Simulation summary

Compound; Symmetry; Case; Theory; Remark; Highest Γ-point phonon frequency [cm⁻¹]
orthorhombic ordered VGe₀.₅Sn₀.₅; Pmm2; -; PET-OMAD-S (machine-learned potential); without LO-TO splitting; 306
monoclinic As₃GaIn₆Sb₄; Cm; 2 GPa; r2SCAN; without LO-TO splitting; 242
trigonal ordered Hf₀.₂₅Zr₀.₂₅Ti₀.₅S₂; P3m1; -; rVV10; without LO-TO splitting; 354
orthorhombic Al; Cmcm; -; r2SCAN; without LO-TO splitting; 350
CsRb2NbSe3Te; Cm; +2% uniaxial strain along [010]; PET-OMat-S (machine-learned potential); without LO-TO splitting; 309
tetragonal PSSc; P4/nmm; -; HSE06; without LO-TO splitting; 331
tetragonal CMgNiRh₂; P4/mmm; -; HISS; without LO-TO splitting; 469
monoclinic ordered In₀.₅Al₀.₅P₀.₂₅As₀.₇₅; Cm; -; r2SCAN; without LO-TO splitting; 367